Computed values

DFT-r2SCAN run on tetragonal Mg6ZnGa in No. 139 finished: bulk modulus = 45 GPa
DFT-r2SCAN run on SrPdP6 in C2/m finished: bulk modulus = 47 GPa
DFT-r2SCAN run on monoclinic Cu2IrO5 in No. 15 finished: bulk modulus = 157 GPa
DFT-r2SCAN run on Pd6GaSb in P4/mmm finished: bulk modulus = 171 GPa
DFT-r2SCAN run on rhombohedral Au4Al2Sn in No. 166 finished: bulk modulus = 103 GPa
DFT-r2SCAN run on orthorhombic Ca4Pd5P5 in No. 63 finished: bulk modulus = 100 GPa
r²SCAN+rVV10 run on LiTlHPO3 in C2 finished: bulk modulus = 30 GPa
DFT-r2SCAN run on rhombohedral Mg2Cr3VS8 in No. 166 finished: bulk modulus = 88 GPa
DFT-r2SCAN run on Sr3CaZn8 in R3m finished: bulk modulus = 45 GPa
DFT-r2SCAN run on monoclinic BaP3 in No. 12 finished: bulk modulus = 46 GPa
DFT-r2SCAN run on tetragonal Pd6CuAs in No. 139 finished: bulk modulus = 173 GPa
DFT-r2SCAN run on tetragonal NbV4Cr5 in No. 123 finished: bulk modulus = 140 GPa